DFT results

transition-state theory on optB88-vdW//r2SCAN+rVV10 predicts that AlCl3 adsorbed on a full inhibitor layer of (dimethylamino)trimethylsilane (bound by SiMe3(NMe2) → SiC5H14N* + ½ H2; 2.0 per nm²), less one molecule per cell, on clean (110) surface of molybdenum (1.54 nm² supercell) (remark: not checked against measurements; with estimated vibrations) has an activation energy of non-dissociative desorption at 250 °C (Arrhenius) of 2.82 eV, a log10(k_des/s⁻¹) for molecular desorption at 150 °C of -16.7, a log10(k_des/s⁻¹) for molecular desorption at 250 °C of -10.2 and a log10(k_des/s⁻¹) for molecular desorption at 350 °C of -5.9.
rev-vdW-DF2//r2SCAN+rVV10 predicts that the reaction C4H9S* + H2O → BuSH + OH* at a full inhibitor layer of butanethiol (bound by BuSH + OH* → C4H9S* + H2O; 3.8 per nm²) on model Ru native oxide: disordered RuO2 overlayer on Ru(0001), 3.8 OH per nm² (1.57 nm² supercell) (remark: r2SCAN+rVV10 missed its lab check on layers' densities and losses; its electronic state is in doubt; one patch of a glass that a learned potential made) has a reaction energy with the products still adsorbed, referenced to the separated reactants of 1.07 eV, a reaction energy from the separated reactants to the separated products of 1.56 eV and an energy required to desorb the gaseous product of 0.49 eV.
rev-vdW-DF2//r2SCAN+rVV10 gives the reaction Ru(tmm)(CO)3 → C7H5O3Ru* + H* (by C-H scission; Ru(tmm)(CO)3 = tricarbonyl(trimethylenemethane)ruthenium) at a full inhibitor layer of (dimethylamino)dimethyl(octyl)silane (bound by SiMe2(nOct)(NMe2) → SiC12H28N* + ½ H2; 1.9 per nm²) on bare Ru(0001) (1.57 nm² cell) (remark: not checked against measurements; an unconfirmed saddle) a saddle-point energy relative to the isolated reactants of 0.15 eV, an Ea from the adsorbed state of 0.98 eV and a ΔETS, inhibited minus uninhibited surface, each at its best site of 3.19 eV.
optB88-vdW//r2SCAN+rVV10 gives the reaction HfCl4 → HfCl3* + Cl* at a full inhibitor layer of thiophene (bound by thiophene → C4H3S* + ½ H2; 4.7 per nm²), less one molecule per cell, on bare Cu(111) (1.48 nm² cell) (remark: not checked against measurements; an unconfirmed saddle; the inhibitors move aside, over an unknown barrier) a saddle-point energy relative to the isolated reactants of -0.33 eV, an Ea from the adsorbed state of 0.10 eV and a ΔETS, inhibited minus uninhibited surface, each at its best site of 0.37 eV.
HSE06-D3(BJ)//r2SCAN+rVV10 gives the reaction HfCl4 → HfCl3* + Cl* at a full inhibitor layer of bis(dimethylamino)dimethylsilane (bound by SiMe2(NMe2)2 + H* → SiC4H12N* + C2H7N; 1.4 per nm²), less one molecule per cell, on Cu2O(100) with 5.6 bridging OH per nm² (a model of copper's native oxide) (1.43 nm² cell) (remark: not checked against measurements; in the adsorbed product the ligand only bridges to the surface) a reaction energy with the products still adsorbed, referenced to the separated reactants of -1.80 eV.
rev-vdW-DF2//r2SCAN+rVV10 predicts that bis(ethylcyclopentadienyl)ruthenium adsorbed on a full inhibitor layer of butanethiol (bound by BuSH → C4H9S* + H*; 2.5 per nm²) on pristine TiC(100) (1.21 nm² supercell) (remark: not checked against measurements) has a molecular adsorption energy, E(surface + molecule) − E(surface) − E(molecule) of -0.93 eV.
transition-state theory on optB88-vdW//r2SCAN+rVV10 gives tetrakis(dimethylamido)hafnium adsorbed on a full inhibitor layer of FC6H4NH2 (bound by FC6H4NH2 + OH* → C6H5NF* + H2O; 3.3 per nm²), less one molecule per cell, on amorphous HfO2 with 6.7 OH per nm² (1.19 nm² cell) (remark: not checked against measurements; one patch of a glass that a learned potential made; with estimated vibrations) an activation energy of non-dissociative desorption at 250 °C (Arrhenius) of 1.30 eV, a log10(k_des/s⁻¹) for molecular desorption at 150 °C of 3.5, a log10(k_des/s⁻¹) for molecular desorption at 250 °C of 6.5 and a log10(k_des/s⁻¹) for molecular desorption at 350 °C of 8.5.
transition-state theory on optB88-vdW//r2SCAN+rVV10 predicts that the reaction Ge-H* + Si2H6 → Ge-SiH3* + SiH4 on dimerized Ge(100)-(2×1) surface saturated with one H atom per dimer atom (surface cell area 1.28 nm², p = 10 Pa) (remark: r2SCAN+rVV10 missed its lab check on sticking probabilities; other bonds change too; with estimated vibrations) has a common logarithm of the net per-site reaction rate in s⁻¹ at 150 °C, competition from other reactions ignored of -14.9, a common logarithm of the net per-site reaction rate in s⁻¹ at 250 °C, competition from other reactions ignored of -11.7, a common logarithm of the net per-site reaction rate in s⁻¹ at 350 °C, competition from other reactions ignored of -9.4 and a common logarithm of the net per-site reaction rate in s⁻¹ at 450 °C, competition from other reactions ignored of -7.8.
HSE06-D3(BJ)//r2SCAN+rVV10 predicts that the reaction PhPO3H2 → C6H6O3P* + H* (by O-H scission, opening one of the surface's Si-O bonds; PhPO3H2 = phenylphosphonic acid) on methylated a-SiO2 slab modeling SiOCH, bearing 2.8 Si-CH3 groups and 1.4 OH groups per nm² (1.45 nm² supercell) (remark: r2SCAN+rVV10 missed its lab check on barriers; a lower path may exist; one patch of a glass that a learned potential made; the slab may have a lower form) has an Ea from the adsorbed state of 1.83 eV.
transition-state theory on r2SCAN+rVV10 gives tetrakis(dimethylamido)hafnium adsorbed on a full inhibitor layer of (3-aminopropyl)triethoxysilane (bound by APTES → SiC7H18NO2* + C2H5O*; 1.3 per nm²) on clean (110) surface of tungsten (1.48 nm² supercell) (remark: not checked against measurements; the reference layer relaxed to a lower form; with estimated vibrations) a log10(k_des/s⁻¹) for molecular desorption at 150 °C of 11.9.
transition-state theory on rev-vdW-DF2//r2SCAN+rVV10 gives tricarbonyl(cycloheptatriene)molybdenum adsorbed on clean (0001) surface of cobalt (0.84 nm² supercell) (remark: this method missed its lab check on desorption) an activation energy of non-dissociative desorption at 250 °C (Arrhenius) of 2.64 eV, a log10(k_des/s⁻¹) for molecular desorption at 150 °C of -10.8, a log10(k_des/s⁻¹) for molecular desorption at 250 °C of -4.8, a log10(k_des/s⁻¹) for molecular desorption at 350 °C of -0.7 and a log10(k_des/s⁻¹) for molecular desorption at 450 °C of 2.2.
r2SCAN+rVV10 predicts that the reaction [C8H17S]* + MoO2Cl2 → Cl* + [C8H17S]MoO2Cl* at a full inhibitor layer of 1-octanethiol (bound by OctSH → C8H17S* + ½ H2; 5.6 per nm²), less one molecule per cell, on bare TiN(100) (1.78 nm² cell) (remark: not checked against measurements; other bonds change too; the reference layer relaxed to a lower form) has a reaction energy from the separated reactants to the separated products of 0.67 eV.